Calculated properties

compound; space group; method; energy of mixing from Cu2SiS3 and Cu2SiTe3 in the Imm2 structure [meV/atom]
Cu₂SiTeS₂; Cc; HSE06; 73.47